Crystal, Case, Method, Remark, Result
Co substituting for Si at the coincidence interface of tetragonal WSi2(110) with Ti-terminated TiN(111), "0.71 nm² of interface per solute atom, surface cell ratio 4:9, relative rotation 0.2°, residual TiN strain 1.2% / 0.4%", DFT-r2SCAN, "not checked against measurements; an idealized interface, with no sites tried inside the TiN; may not be fully relaxed", segregation energy from a substitutional site in bulk WSi2 (negative if bound) (most stable site) -0.71 eV
As_Si at the (114)[1-10] symmetric tilt grain boundary in C11b WSi2, "solute swapped for a Si atom 0.7 Å from the plane of the boundary, one per 0.82 nm² of boundary area", DFT-r2SCAN, not checked against measurements, segregation energy from a substitutional site in bulk WSi2 (negative if bound) -0.14 eV
substitutional Ru on an Si site at the coincidence interface between tetragonal WSi2(110) and Si-terminated cubic 3C-SiC(111), "0.71 nm² of interface per solute atom, surface cell ratio 4:9, relative rotation 0.2°, residual SiC strain -1.7% / -2.5%", DFT-PBEsol, "not checked against measurements; an idealized interface, with no sites tried inside the SiC", segregation energy from a substitutional site in bulk WSi2 (negative if bound) (most stable site) -2.94 eV